First-principles data

[PBEsol] tetragonal Sr4PBiO (I4mm, tetragonal): theoretical maximum gap around the Fermi energy = 1.005 eV, theoretical highest occupied to lowest unoccupied eigenvalue gap = 1.005 eV
[PBEsol] hexagonal Cu2Ca2AsSb (P-6m2, hexagonal), point defect V_Cu⁰ (next to 3 Sb), 24-atom supercell, referenced to the pure elements: defect formation enthalpy ΔHf = -0.04 eV
[QSGW] trigonal AlSc2B3N6 (P31m, trigonal): theoretical energy band gap = 4.10 eV
[PBEsol] cubic intermetallic Sc2IrCo (Fm-3m, cubic), point defect V_Co⁰, 32-atom host supercell: density of states N(E) averaged over approximately EF ± 0.4 eV = 0.438 states/eV per atom, spin polarization near EF = 10.36 %, total spin magnetic moment of the cell = 2.144 Bohr magnetons, largest atomic spin magnetic moment = 0.559 Bohr magnetons
[HSE06] trigonal intermetallic Mg9Zr3Zn2Cu22 (P31m, trigonal), middle dopant–dopant configuration: density of states N(E) averaged over approximately EF ± 0.4 eV = 0.327 states/eV per atom
[PBEsol] orthorhombic SnAg2SiTe4 (Fmm2, orthorhombic), point defect V_Sn⁰, 32-atom supercell, referenced to the pure elements: defect formation enthalpy ΔHf = 0.76 eV
[PBEsol] hexagonal intermetallic TaSn2 (P6222, hexagonal), (11-20)-oriented surface, 6.2 Å thick film: E_surf = 1.33 J/m²
[r2SCAN] WMoRu5Ag (Amm2): atomic volume = 14.3 A^3/atom